Relaxed structures from a DFT study of these cases:
- an N vacancy with added H near the interface of h-BN on monolayer MoS2
- an N vacancy near the interface of h-BN on monolayer MoS2

They can include metastable forms and reference structures, such as a clean host or a free molecule. Learned potentials proposed many of the starting structures, and made any amorphous part.

A periodic cell (B126HMo26N125S52, charge +1, net moment 1 μB), relaxed in r2SCAN+rVV10:
330
Lattice="11.4384 0 0 0 19.8119 0 0 0 16.3476" pbc="T T T"
S 5.397 0.101 1.517
S 2.323 0.864 1.517
S 10.682 1.626 1.515
S 7.599 2.388 1.517
S 4.519 3.151 1.518
S 1.444 3.912 1.518
S 9.804 4.675 1.518
S 6.721 5.436 1.518
S 3.642 6.196 1.518
S 0.564 6.957 1.517
S 8.923 7.72 1.517
S 5.843 8.479 1.517
S 2.763 9.239 1.516
S 11.12 10.003 1.516
S 8.041 10.765 1.515
S 4.963 11.525 1.515
S 1.882 12.288 1.514
S 10.238 13.052 1.512
S 7.16 13.813 1.511
S 4.084 14.578 1.514
S 1.003 15.341 1.514
S 9.359 16.101 1.51
S 6.278 16.864 1.513
S 3.201 17.627 1.518
S 0.123 18.388 1.514
S 8.478 19.149 1.513
Mo 0.562 0.356 3.069
Mo 8.92 1.116 3.071
Mo 5.839 1.879 3.074
Mo 2.762 2.642 3.075
Mo 11.122 3.404 3.073
Mo 8.042 4.166 3.074
Mo 4.961 4.928 3.075
Mo 1.883 5.689 3.075
Mo 10.243 6.451 3.074
Mo 7.163 7.212 3.074
Mo 4.082 7.972 3.074
Mo 1.003 8.734 3.073
Mo 9.361 9.498 3.072
Mo 6.282 10.258 3.072
Mo 3.203 11.018 3.071
Mo 0.121 11.783 3.07
Mo 8.48 12.545 3.069
Mo 5.403 13.305 3.07
Mo 2.323 14.068 3.068
Mo 10.679 14.83 3.067
Mo 7.598 15.592 3.065
Mo 4.521 16.355 3.072
Mo 1.441 17.117 3.072
Mo 9.799 17.88 3.067
Mo 6.719 18.64 3.07
Mo 3.64 19.404 3.074
S 5.399 0.099 4.628
S 2.32 0.863 4.628
S 10.681 1.623 4.626
S 7.601 2.386 4.628
S 4.52 3.15 4.63
S 1.443 3.912 4.63
S 9.804 4.675 4.629
S 6.722 5.437 4.63
S 3.642 6.197 4.631
S 0.564 6.959 4.63
S 8.923 7.722 4.629
S 5.843 8.481 4.629
S 2.763 9.241 4.629
S 11.12 10.005 4.627
S 8.041 10.768 4.626
S 4.964 11.527 4.627
S 1.882 12.289 4.625
S 10.237 13.053 4.624
S 7.162 13.815 4.623
S 4.084 14.576 4.626
S 1.002 15.335 4.623
S 9.356 16.1 4.613
S 6.282 16.861 4.625
S 3.201 17.625 4.629
S 0.121 18.392 4.621
S 8.479 19.147 4.624
H 11.367 16.847 6.974
B 10.338 16.503 7.543
N 10.145 15.123 7.823
N 9.339 17.479 7.815
B 3.093 4.757 7.942
N 2.001 5.698 7.928
B 2.271 7.117 7.942
N 3.632 7.589 7.948
N 7.716 8.999 7.949
B 8.78 14.645 7.907
N 7.702 15.597 7.899
B 7.972 17.008 7.909
B 4.741 0.047 7.996
N 8.55 0.022 8.025
B 2.293 0.531 7.994
N 6.099 0.509 8.022
N 3.648 0.983 7.981
B 11.27 0.972 8.037
N 1.189 1.442 8.001
B 6.369 1.927 8.04
B 3.918 2.405 7.98
B 1.461 2.87 7.975
N 5.279 2.867 8.012
N 2.822 3.337 7.954
B 10.45 3.332 8.026
N 0.37 3.805 7.981
B 5.548 4.285 7.998
N 9.361 4.274 8.035
N 6.909 4.75 8.022
B 0.64 5.226 7.954
N 4.455 5.225 7.954
B 9.629 5.694 7.99
B 7.177 6.168 7.985
N 10.989 6.168 7.959
B 4.723 6.644 7.951
N 8.539 6.638 7.976
N 6.085 7.112 7.959
B 11.259 7.586 7.955
N 1.181 8.062 7.959
B 8.807 8.055 7.955
B 6.353 8.528 7.957
N 10.169 8.53 7.957
B 3.899 9.005 7.982
B 1.449 9.477 8.002
N 5.261 9.474 7.978
B 10.438 9.945 7.979
N 2.809 9.954 8.021
N 0.36 10.425 8.02
B 7.984 10.413 7.958
B 5.529 10.886 7.997
N 9.347 10.89 7.968
N 6.89 11.357 7.975
B 0.627 11.837 8.047
N 4.437 11.835 8.04
B 9.613 12.3 7.975
B 7.157 12.766 7.973
N 10.977 12.787 8.014
B 4.71 13.242 8.031
N 8.52 13.24 7.96
N 6.068 13.715 7.984
B 11.229 14.194 7.97
B 6.345 15.123 7.954
B 3.918 15.596 8.028
N 5.262 16.076 7.978
B 5.548 17.488 7.981
B 3.128 17.977 8.027
N 6.902 17.96 7.975
N 4.466 18.44 7.992
N 2.027 18.902 8.031
B 9.617 18.882 7.957
B 7.181 19.374 8.005
B 8.817 1.444 8.063
N 10.182 1.904 8.053
N 7.732 2.388 8.075
B 7.999 3.808 8.05
B 3.077 11.367 8.052
N 1.984 12.323 8.079
B 2.26 13.728 8.083
N 3.617 14.198 8.061
N 1.148 14.709 8.087
B 1.537 16.053 8.137
N 2.824 16.568 8.056
B 0.698 18.512 8.113
N 11 19.324 8.05
N 9.626 12.304 11.247
N 7.176 12.776 11.25
B 8.537 13.246 11.247
N 11.261 14.191 11.241
N 8.81 14.663 11.235
B 10.171 15.134 11.238
B 7.721 15.606 11.244
N 1.458 16.078 11.244
N 10.445 16.55 11.229
B 0.366 17.021 11.246
N 7.994 17.022 11.237
B 9.355 17.493 11.24
N 0.641 18.437 11.244
N 9.628 18.908 11.243
N 4.725 0.04 11.263
B 8.537 0.042 11.255
N 2.274 0.511 11.265
B 6.087 0.513 11.262
B 3.637 0.985 11.269
N 11.261 0.983 11.259
B 1.185 1.457 11.268
N 8.81 1.455 11.255
N 6.359 1.927 11.257
B 10.171 1.929 11.262
N 3.908 2.398 11.261
B 7.72 2.4 11.259
N 1.456 2.87 11.262
B 5.27 2.872 11.261
B 2.818 3.343 11.263
N 10.444 3.342 11.258
B 0.367 3.815 11.262
N 7.992 3.814 11.255
N 5.541 4.285 11.255
B 9.354 4.286 11.258
N 3.09 4.757 11.257
B 6.903 4.758 11.256
N 0.639 5.228 11.256
B 4.452 5.229 11.257
B 2.001 5.7 11.258
N 9.626 5.7 11.254
N 7.175 6.172 11.253
B 10.988 6.172 11.256
N 4.724 6.643 11.254
B 8.537 6.644 11.254
N 2.273 7.115 11.254
B 6.086 7.115 11.254
B 3.635 7.587 11.255
N 11.26 7.587 11.253
B 1.183 8.058 11.255
N 8.809 8.059 11.252
N 6.358 8.53 11.253
B 10.171 8.53 11.254
N 3.907 9.002 11.254
B 7.72 9.001 11.254
N 1.456 9.473 11.254
B 5.269 9.473 11.255
B 2.818 9.944 11.257
N 10.443 9.945 11.252
B 0.366 10.416 11.256
N 7.992 10.417 11.252
N 5.541 10.889 11.254
B 9.354 10.888 11.253
N 3.09 11.361 11.257
B 6.903 11.36 11.255
N 0.639 11.832 11.252
B 4.452 11.831 11.26
B 2.001 12.302 11.26
B 10.988 12.774 11.252
N 4.725 13.248 11.258
N 2.274 13.72 11.257
B 6.087 13.719 11.257
B 3.636 14.19 11.266
B 1.184 14.66 11.257
N 6.36 15.135 11.25
N 3.908 15.607 11.262
B 5.271 16.078 11.263
B 2.821 16.55 11.268
N 5.543 17.494 11.258
N 3.092 17.965 11.263
B 6.905 17.966 11.254
B 4.455 18.438 11.269
B 2.003 18.91 11.268
N 7.177 19.38 11.252
B 10.988 19.382 11.258
N 7.719 2.399 14.438
N 2 12.305 14.435
B 4.724 0.041 14.531
N 8.536 0.041 14.48
N 6.086 0.512 14.491
N 3.635 0.984 14.542
B 11.258 0.986 14.512
N 1.182 1.456 14.539
B 8.808 1.457 14.458
B 6.358 1.928 14.472
N 10.17 1.928 14.469
B 3.907 2.4 14.535
B 1.455 2.872 14.547
N 5.269 2.87 14.496
B 10.441 3.343 14.489
N 0.365 3.814 14.532
B 7.991 3.814 14.459
B 5.541 4.285 14.509
N 9.352 4.286 14.472
N 6.902 4.757 14.483
B 9.625 5.7 14.515
B 7.174 6.172 14.519
N 10.986 6.173 14.546
N 8.536 6.644 14.526
N 6.085 7.116 14.545
N 1.183 8.061 14.548
B 8.809 8.059 14.548
B 6.357 8.531 14.547
N 10.171 8.532 14.547
B 3.906 9.004 14.524
B 1.456 9.476 14.506
N 5.268 9.476 14.527
N 2.817 9.948 14.484
B 10.444 9.947 14.527
N 0.367 10.419 14.489
B 7.992 10.418 14.548
B 5.54 10.89 14.511
N 9.354 10.89 14.536
B 3.089 11.362 14.458
N 6.901 11.362 14.535
B 0.639 11.833 14.467
N 4.45 11.834 14.468
B 9.627 12.304 14.526
B 7.174 12.776 14.54
N 10.988 12.776 14.487
B 4.722 13.248 14.485
N 8.536 13.248 14.549
B 2.272 13.719 14.455
N 6.084 13.72 14.526
N 3.633 14.192 14.468
B 11.26 14.19 14.5
N 1.183 14.663 14.475
B 6.356 15.134 14.55
N 10.171 15.134 14.54
B 3.905 15.606 14.513
B 1.455 16.077 14.514
N 5.267 16.078 14.542
N 2.816 16.549 14.523
B 10.442 16.55 14.545
N 0.366 17.021 14.536
B 5.54 17.494 14.549
N 9.353 17.495 14.549
B 3.089 17.965 14.549
N 6.902 17.966 14.543
B 0.637 18.438 14.544
N 4.451 18.437 14.548
B 9.625 18.91 14.518
B 7.175 19.382 14.505
N 10.987 19.382 14.522
B 2.272 0.513 14.552
N 2.817 3.342 14.56
B 3.09 4.758 14.568
B 0.637 5.23 14.556
N 4.452 5.229 14.553
N 2 5.701 14.581
B 4.724 6.645 14.555
B 2.272 7.117 14.566
N 3.634 7.589 14.559
B 11.26 7.588 14.55
N 7.719 9.003 14.555
B 8.809 14.663 14.558
N 7.719 15.607 14.571
B 7.991 17.023 14.558
N 2 18.909 14.555

A periodic cell (B126HMo26N125S52, charge +1, net moment 1 μB), relaxed in r2SCAN+rVV10:
330
Lattice="11.4384 0 0 0 19.8119 0 0 0 16.3476" pbc="T T T"
S 2.387 0.041 1.546
S 10.751 0.803 1.539
S 7.667 1.566 1.531
S 4.586 2.33 1.532
S 1.51 3.093 1.531
S 9.87 3.854 1.527
S 6.787 4.617 1.526
S 3.707 5.382 1.527
S 0.631 6.144 1.526
S 8.992 6.906 1.526
S 5.909 7.67 1.527
S 2.829 8.432 1.528
S 11.191 9.194 1.531
S 8.112 9.957 1.532
S 5.03 10.718 1.534
S 1.95 11.479 1.54
S 10.311 12.242 1.542
S 7.229 13.001 1.541
S 4.147 13.762 1.547
S 6.345 16.045 1.546
S 8.549 18.329 1.543
S 5.464 19.092 1.541
S 1.07 14.525 1.556
S 9.43 15.286 1.551
S 3.265 16.806 1.556
S 0.191 17.568 1.559
Mo 8.986 0.303 3.088
Mo 5.908 1.063 3.086
Mo 2.829 1.827 3.089
Mo 11.188 2.589 3.083
Mo 8.108 3.349 3.079
Mo 5.028 4.112 3.081
Mo 1.949 4.875 3.08
Mo 10.31 5.635 3.079
Mo 7.23 6.397 3.079
Mo 4.149 7.16 3.08
Mo 1.071 7.921 3.081
Mo 9.432 8.682 3.082
Mo 6.351 9.444 3.083
Mo 3.27 10.204 3.086
Mo 0.191 10.965 3.09
Mo 8.551 11.728 3.091
Mo 5.47 12.489 3.093
Mo 2.39 13.25 3.103
Mo 10.75 14.013 3.105
Mo 7.668 14.776 3.097
Mo 4.589 15.538 3.105
Mo 1.511 16.299 3.117
Mo 9.866 17.064 3.107
Mo 6.787 17.827 3.094
Mo 3.71 18.588 3.103
Mo 0.629 19.352 3.104
S 10.743 0.82 4.641
S 7.666 1.576 4.635
S 4.589 2.337 4.637
S 1.508 3.101 4.635
S 9.867 3.859 4.632
S 6.788 4.619 4.632
S 3.707 5.383 4.633
S 0.629 6.143 4.633
S 8.991 6.903 4.633
S 5.909 7.666 4.634
S 2.829 8.425 4.635
S 11.19 9.185 4.638
S 8.111 9.948 4.638
S 5.03 10.708 4.639
S 1.95 11.464 4.644
S 10.308 12.228 4.647
S 7.23 12.993 4.644
S 6.351 16.048 4.647
S 8.541 18.343 4.645
S 5.472 19.102 4.645
S 2.392 0.056 4.651
S 4.153 13.753 4.651
S 1.07 14.514 4.667
S 9.423 15.281 4.654
S 3.275 16.811 4.666
S 0.187 17.575 4.67
B 4.671 0.285 7.946
N 8.483 0.308 7.896
N 6.03 0.763 7.92
B 11.212 1.273 7.921
N 1.14 1.698 7.938
B 8.759 1.732 7.923
N 10.125 2.192 7.93
B 1.421 3.131 7.935
N 0.333 4.07 7.945
N 1.165 8.32 7.938
B 1.443 9.732 7.921
N 2.806 10.205 7.918
N 0.355 10.684 7.932
B 5.537 11.144 7.94
B 3.086 11.612 7.912
N 6.899 11.627 7.946
N 4.446 12.089 7.922
N 1.994 12.563 7.947
B 7.175 13.037 7.921
B 4.725 13.493 7.936
N 6.082 13.979 7.914
B 6.345 15.385 7.902
N 7.713 15.87 7.916
N 5.25 16.329 7.941
B 7.934 17.283 7.903
B 5.5 17.744 7.942
N 9.312 17.774 7.93
N 6.858 18.224 7.9
B 9.553 19.198 7.905
B 7.118 19.644 7.896
N 10.925 19.644 7.936
B 2.223 0.759 7.972
N 3.578 1.219 7.968
B 6.311 2.186 7.957
B 3.864 2.651 7.967
N 7.674 2.66 7.97
N 5.224 3.122 7.996
N 2.781 3.593 7.963
B 10.406 3.615 7.953
B 7.954 4.08 8.014
B 5.507 4.543 8.032
N 9.318 4.549 8.008
B 3.061 5.016 7.982
B 0.611 5.491 7.957
N 4.422 5.485 8.034
N 1.974 5.958 7.966
B 9.598 5.966 8.016
N 10.961 6.433 7.983
B 4.702 6.902 8.033
B 2.253 7.375 7.96
N 3.616 7.846 7.992
B 11.24 7.849 7.963
B 8.791 8.321 8.022
B 6.344 8.79 8.027
N 10.153 8.796 7.982
B 3.896 9.258 7.96
N 7.706 9.268 8.024
N 5.257 9.734 7.984
B 10.431 10.207 7.952
B 7.985 10.679 7.969
N 9.349 11.163 7.957
B 0.633 12.09 7.963
B 9.628 12.572 7.959
N 10.993 13.058 8.018
N 8.544 13.527 7.952
N 3.633 14.438 8.044
B 8.804 14.931 7.96
B 10.315 16.823 7.999
H 0.155 17.432 8.025
N 4.395 18.672 7.998
B 0.574 18.796 7.996
N 6.869 5.016 8.064
B 7.149 6.434 8.069
N 8.511 6.907 8.059
N 6.064 7.376 8.07
B 2.283 13.951 8.081
N 10.207 15.434 8.069
B 3.913 15.841 8.079
N 1.933 19.103 8.065
B 11.284 14.448 8.175
B 3.06 18.18 8.165
N 1.201 14.895 8.405
N 2.826 16.775 8.404
B 1.737 16.072 9.005
N 1.459 16.314 10.589
B 0.325 17.295 10.944
B 1.161 14.86 11.042
B 2.854 16.816 11.042
N 10.438 16.8 11.07
N 0.625 18.677 11.069
B 8.519 0.295 11.239
N 2.256 0.754 11.219
N 11.245 1.227 11.221
B 1.167 1.707 11.236
N 8.793 1.702 11.245
B 10.153 2.178 11.247
N 1.439 3.114 11.25
N 2.257 13.974 11.206
B 3.627 14.434 11.23
N 11.249 14.444 11.171
N 8.8 14.916 11.225
B 10.151 15.38 11.158
N 3.89 15.859 11.204
N 7.983 17.272 11.232
B 9.336 17.75 11.184
N 3.074 18.21 11.171
B 1.989 19.165 11.156
N 9.613 19.156 11.188
B 10.967 19.636 11.18
N 4.708 0.286 11.269
B 6.072 0.765 11.271
B 3.621 1.235 11.259
N 6.342 2.174 11.264
N 3.889 2.643 11.263
B 7.702 2.651 11.261
B 5.252 3.121 11.269
B 2.801 3.591 11.261
N 10.427 3.587 11.253
B 0.349 4.063 11.258
N 7.975 4.061 11.259
N 5.523 4.532 11.264
B 9.336 4.535 11.261
N 3.072 5.003 11.261
B 6.885 5.006 11.265
N 0.621 5.474 11.259
B 4.434 5.477 11.265
B 1.983 5.947 11.263
N 9.609 5.947 11.261
N 7.157 6.42 11.263
B 10.97 6.419 11.264
N 4.706 6.891 11.263
B 8.519 6.891 11.265
N 2.255 7.363 11.264
B 6.068 7.363 11.266
B 3.617 7.834 11.267
N 11.243 7.835 11.265
B 1.166 8.304 11.27
N 8.792 8.307 11.266
N 6.341 8.78 11.266
B 10.153 8.775 11.271
B 7.703 9.249 11.27
N 3.89 9.252 11.27
N 1.439 9.722 11.274
B 5.252 9.72 11.272
B 2.801 10.19 11.28
N 10.427 10.195 11.275
B 0.349 10.659 11.28
N 7.976 10.668 11.272
N 5.525 11.141 11.273
B 9.337 11.133 11.279
N 3.074 11.612 11.282
B 6.888 11.607 11.276
N 0.624 12.083 11.272
B 4.437 12.078 11.279
B 1.984 12.542 11.273
N 9.613 12.556 11.274
N 7.162 13.029 11.271
B 10.971 13.013 11.261
N 4.709 13.501 11.269
B 8.523 13.493 11.265
B 6.075 13.968 11.276
N 6.346 15.387 11.271
B 7.707 15.857 11.25
B 5.264 16.331 11.268
N 5.529 17.743 11.264
B 6.893 18.219 11.262
B 4.447 18.691 11.259
N 7.161 19.629 11.254
N 1.163 14.912 14.402
N 10.151 15.384 14.438
B 1.435 16.327 14.399
N 2.796 16.799 14.404
B 10.422 16.798 14.431
N 0.346 17.27 14.371
B 0.618 18.687 14.432
N 1.979 19.157 14.442
B 4.703 0.29 14.545
N 8.517 0.288 14.543
B 2.252 0.762 14.512
N 3.614 1.232 14.534
B 11.24 1.234 14.521
N 1.163 1.703 14.527
B 8.789 1.706 14.544
B 6.338 2.178 14.544
N 10.151 2.176 14.535
B 3.888 2.65 14.543
N 7.7 2.649 14.526
N 5.25 3.12 14.521
N 2.799 3.591 14.545
B 10.423 3.594 14.538
B 7.972 4.065 14.496
B 5.522 4.536 14.49
N 9.334 4.536 14.499
B 3.072 5.008 14.536
N 6.884 5.007 14.457
N 4.433 5.478 14.489
B 9.606 5.952 14.503
B 7.155 6.422 14.457
N 10.967 6.422 14.536
B 4.705 6.893 14.492
N 8.517 6.894 14.466
N 6.066 7.365 14.456
N 3.616 7.836 14.529
B 8.788 8.308 14.507
B 6.338 8.778 14.498
N 10.15 8.78 14.545
N 7.699 9.252 14.505
N 5.249 9.723 14.529
B 7.972 10.665 14.55
B 0.619 12.082 14.542
N 1.981 12.556 14.518
B 9.606 12.553 14.545
N 10.968 13.027 14.503
B 4.703 13.496 14.539
N 8.517 13.498 14.54
B 2.253 13.968 14.471
N 3.614 14.442 14.473
B 11.24 14.439 14.453
B 8.789 14.911 14.512
B 6.337 15.383 14.541
B 3.886 15.855 14.469
N 7.7 15.855 14.524
N 5.247 16.327 14.507
B 7.972 17.27 14.526
B 5.519 17.742 14.532
N 9.334 17.741 14.472
B 3.069 18.215 14.457
N 6.882 18.213 14.55
N 4.429 18.685 14.507
B 9.606 19.158 14.503
N 10.968 19.628 14.469
N 6.065 0.761 14.562
B 1.436 3.121 14.554
N 0.346 4.063 14.551
B 0.619 5.48 14.555
N 1.982 5.95 14.551
B 2.254 7.365 14.56
B 11.24 7.837 14.56
N 1.164 8.309 14.58
B 3.888 9.25 14.55
B 1.436 9.723 14.587
N 2.798 10.196 14.576
B 10.423 10.194 14.568
N 0.347 10.668 14.578
B 5.521 11.136 14.559
N 9.334 11.139 14.558
B 3.07 11.61 14.559
N 6.882 11.61 14.56
N 4.431 12.083 14.554
B 7.155 13.024 14.566
N 6.065 13.969 14.55
B 7.155 19.63 14.563

A periodic cell (B126HMo26N125S52, charge +1, net moment 1 μB), relaxed in r2SCAN+rVV10:
330
Lattice="11.4384 0 0 0 19.8119 0 0 0 16.3476" pbc="T T T"
S 11.22 0.718 1.523
S 8.141 1.479 1.518
S 5.061 2.24 1.513
S 1.98 3.005 1.51
S 10.34 3.768 1.51
S 7.263 4.528 1.509
S 4.182 5.292 1.506
S 1.1 6.057 1.505
S 9.462 6.819 1.506
S 6.385 7.581 1.506
S 3.302 8.345 1.506
S 0.221 9.107 1.507
S 8.583 9.868 1.509
S 5.504 10.631 1.51
S 2.422 11.391 1.511
S 10.78 12.153 1.516
S 7.7 12.916 1.518
S 4.621 13.677 1.517
S 1.541 14.439 1.523
S 9.898 15.201 1.529
S 6.819 15.963 1.526
S 3.738 16.722 1.525
S 0.66 17.484 1.533
S 9.02 18.246 1.53
S 5.94 19.007 1.522
S 2.859 19.768 1.521
Mo 9.459 0.214 3.08
Mo 6.379 0.976 3.073
Mo 3.301 1.739 3.07
Mo 0.222 2.502 3.069
Mo 8.581 3.262 3.068
Mo 5.501 4.023 3.065
Mo 2.421 4.787 3.062
Mo 10.78 5.55 3.062
Mo 7.703 6.31 3.062
Mo 4.623 7.073 3.061
Mo 1.541 7.836 3.061
Mo 9.902 8.596 3.063
Mo 6.824 9.358 3.064
Mo 3.743 10.12 3.064
Mo 0.662 10.88 3.067
Mo 9.021 11.641 3.07
Mo 5.941 12.404 3.07
Mo 2.862 13.164 3.071
Mo 11.219 13.926 3.079
Mo 8.138 14.69 3.082
Mo 5.06 15.452 3.078
Mo 1.981 16.214 3.085
Mo 10.337 16.976 3.09
Mo 7.258 17.74 3.083
Mo 4.181 18.502 3.077
Mo 1.102 19.264 3.084
S 11.221 0.733 4.629
S 8.138 1.49 4.629
S 5.06 2.249 4.624
S 1.981 3.014 4.622
S 10.34 3.775 4.621
S 7.262 4.533 4.62
S 4.181 5.296 4.618
S 1.1 6.059 4.617
S 9.462 6.819 4.618
S 6.384 7.58 4.618
S 3.302 8.342 4.618
S 0.222 9.102 4.619
S 8.582 9.862 4.621
S 5.503 10.624 4.621
S 2.423 11.384 4.622
S 10.78 12.142 4.627
S 7.698 12.905 4.629
S 4.621 13.669 4.627
S 1.545 14.426 4.63
S 9.898 15.191 4.642
S 6.816 15.959 4.636
S 3.745 16.723 4.633
S 0.661 17.486 4.646
S 9.015 18.252 4.643
S 5.938 19.015 4.633
S 2.866 19.778 4.63
B 0.561 18.795 7.828
B 4.602 0.341 7.92
B 2.154 0.825 7.912
N 5.959 0.802 7.937
N 3.509 1.279 7.929
B 11.132 1.26 7.917
N 1.05 1.734 7.918
B 8.677 1.736 7.943
N 10.044 2.194 7.93
B 1.322 3.163 7.949
B 10.311 3.624 7.936
N 0.232 4.098 7.946
N 9.221 4.567 7.95
N 10.849 6.461 7.943
B 11.117 7.879 7.937
B 8.665 8.349 7.946
N 10.026 8.824 7.918
B 1.307 9.77 7.944
B 10.295 10.239 7.92
N 0.217 10.719 7.92
B 7.841 10.706 7.939
B 5.387 11.177 7.949
N 9.204 11.184 7.931
N 6.748 11.649 7.939
B 2.934 11.661 7.94
B 0.484 12.132 7.939
N 4.295 12.128 7.933
N 1.842 12.62 7.936
B 4.569 13.536 7.928
B 2.116 14.027 7.928
N 5.928 14.008 7.948
N 3.475 14.494 7.921
N 1.005 15.011 7.94
B 3.777 15.892 7.922
B 1.391 16.357 7.856
N 5.123 16.37 7.941
N 2.684 16.864 7.9
B 5.408 17.782 7.932
B 2.989 18.272 7.887
N 4.327 18.734 7.901
N 1.889 19.197 7.88
N 10.863 19.61 7.918
N 8.411 0.314 7.97
B 6.229 2.222 7.962
B 3.778 2.7 7.972
N 7.592 2.682 7.956
N 5.139 3.163 7.992
N 2.683 3.631 7.987
B 7.858 4.103 7.972
B 5.406 4.581 8.024
N 6.768 5.046 8.015
B 2.953 5.051 8.019
B 0.501 5.52 7.963
N 1.861 5.991 8.004
B 9.488 5.988 7.951
B 7.035 6.463 8.009
B 4.582 6.937 8.045
N 8.397 6.932 7.968
B 2.13 7.409 8.001
N 5.943 7.406 8.033
N 3.49 7.881 8.031
N 1.04 8.354 7.957
B 6.211 8.821 7.994
B 3.757 9.296 7.995
N 7.573 9.293 7.955
N 5.118 9.765 7.986
N 2.666 10.246 7.961
B 9.47 12.595 7.969
B 7.016 13.059 7.953
N 10.835 13.084 7.98
N 8.377 13.534 7.985
B 11.087 14.49 8.041
B 6.205 15.416 7.974
N 7.561 15.89 8.044
B 7.83 17.299 8.045
N 6.763 18.251 7.963
B 9.479 19.172 8.023
B 7.042 19.666 7.959
N 4.314 5.52 8.051
B 8.636 14.938 8.059
N 9.998 15.416 8.174
N 9.194 17.77 8.158
B 10.193 16.797 8.409
H 11.258 17.159 8.892
N 4.548 0.315 11.24
N 2.097 0.785 11.234
B 3.459 1.259 11.24
N 11.084 1.257 11.245
B 1.008 1.731 11.242
N 6.183 2.201 11.245
B 9.995 2.203 11.249
N 3.731 2.673 11.236
B 7.544 2.675 11.249
N 1.28 3.144 11.234
B 5.093 3.146 11.243
B 2.642 3.617 11.238
N 10.267 3.616 11.239
B 0.19 4.089 11.239
N 7.816 4.088 11.242
N 5.365 4.559 11.241
B 9.178 4.561 11.243
N 2.914 5.031 11.237
B 6.727 5.032 11.244
N 0.463 5.503 11.236
B 4.276 5.504 11.241
B 1.824 5.975 11.239
N 9.45 5.974 11.24
N 6.999 6.447 11.242
B 10.811 6.447 11.24
N 4.548 6.918 11.24
B 8.36 6.918 11.243
N 2.096 7.39 11.237
B 5.91 7.39 11.243
B 3.458 7.862 11.24
N 11.084 7.862 11.238
B 1.007 8.333 11.239
N 8.633 8.334 11.241
N 6.182 8.806 11.241
B 9.994 8.804 11.242
N 3.73 9.277 11.239
B 7.543 9.276 11.244
N 1.279 9.749 11.238
B 5.092 9.748 11.242
B 2.641 10.219 11.24
N 10.267 10.22 11.242
B 0.19 10.69 11.243
N 7.816 10.692 11.244
N 5.364 11.164 11.24
B 9.177 11.162 11.25
N 2.913 11.636 11.237
B 6.726 11.634 11.248
N 0.462 12.107 11.245
B 4.275 12.106 11.241
B 1.824 12.577 11.245
N 4.547 13.523 11.24
N 2.096 13.995 11.243
B 3.459 14.465 11.246
N 3.73 15.882 11.24
N 2.914 18.24 11.239
B 4.277 18.713 11.247
B 8.36 0.316 11.272
B 5.91 0.788 11.252
N 8.633 1.729 11.251
N 9.45 12.579 11.259
B 10.811 13.048 11.267
N 6.998 13.051 11.254
B 8.36 13.521 11.274
B 5.909 13.993 11.256
N 11.084 14.466 11.284
B 1.007 14.936 11.276
N 8.632 14.937 11.297
N 6.181 15.41 11.263
B 9.993 15.406 11.323
B 7.542 15.88 11.295
N 1.279 16.354 11.271
B 5.093 16.353 11.256
B 2.642 16.825 11.256
N 10.264 16.824 11.345
B 0.19 17.296 11.315
N 7.815 17.296 11.299
N 5.365 17.768 11.252
B 9.175 17.769 11.325
B 6.726 18.241 11.275
N 0.463 18.71 11.272
B 1.825 19.184 11.254
N 9.45 19.183 11.289
N 6.999 19.655 11.262
B 10.811 19.656 11.278
N 4.276 5.5 14.428
B 4.548 6.915 14.436
N 3.459 7.858 14.448
N 8.361 0.31 14.54
B 11.084 1.255 14.543
N 1.008 1.727 14.544
B 8.633 1.727 14.548
B 6.182 2.2 14.536
B 3.732 2.672 14.516
N 7.544 2.671 14.536
B 1.281 3.143 14.524
N 5.093 3.143 14.499
N 2.643 3.614 14.492
B 10.268 3.614 14.544
N 0.192 4.085 14.529
B 7.816 4.087 14.516
B 5.365 4.558 14.462
N 9.178 4.557 14.534
B 2.915 5.029 14.459
N 6.727 5.029 14.472
B 0.465 5.501 14.512
N 1.826 5.972 14.469
B 9.45 5.973 14.531
B 6.999 6.444 14.477
N 10.813 6.443 14.534
N 8.36 6.915 14.516
B 2.098 7.386 14.476
N 5.91 7.387 14.45
B 11.085 7.858 14.542
N 1.009 8.329 14.521
B 8.633 8.33 14.54
B 6.182 8.801 14.492
B 3.731 9.272 14.488
N 7.543 9.273 14.531
B 1.281 9.745 14.535
N 5.093 9.745 14.498
N 2.642 10.216 14.521
B 7.816 10.688 14.548
B 5.365 11.159 14.534
B 2.914 11.631 14.539
N 6.727 11.632 14.545
B 0.463 12.104 14.538
N 4.276 12.104 14.547
N 1.825 12.576 14.537
B 9.451 12.576 14.528
B 7 13.047 14.537
N 10.813 13.049 14.512
N 8.362 13.52 14.512
B 2.097 13.991 14.527
N 5.911 13.991 14.543
N 3.459 14.463 14.544
B 11.084 14.463 14.487
N 1.007 14.935 14.491
B 8.634 14.934 14.49
B 6.184 15.406 14.536
N 9.995 15.406 14.463
B 3.731 15.878 14.549
N 7.545 15.877 14.501
B 1.279 16.35 14.502
N 2.641 16.821 14.534
B 10.267 16.821 14.472
N 0.19 17.293 14.48
B 7.817 17.292 14.51
N 9.178 17.764 14.484
N 6.728 18.235 14.546
B 0.462 18.708 14.515
N 1.824 19.18 14.544
B 9.45 19.179 14.515
N 10.811 19.651 14.518
B 4.548 0.312 14.572
B 2.097 0.784 14.552
N 5.91 0.783 14.566
N 3.459 1.256 14.557
N 9.995 2.198 14.551
N 9.995 8.802 14.565
B 10.268 10.217 14.564
N 0.192 10.689 14.558
N 9.179 11.161 14.558
B 4.549 13.519 14.551
N 5.093 16.349 14.555
B 5.366 17.764 14.563
B 2.913 18.236 14.556
N 4.276 18.708 14.579
B 7 19.651 14.554
